1. CaSe2 (No. 140), 300 K: r²SCAN lattice thermal conductivity (a) 3.5 W/(m K), lattice thermal conductivity (b) 3.5 W/(m K), lattice thermal conductivity (c) 2.8 W/(m K)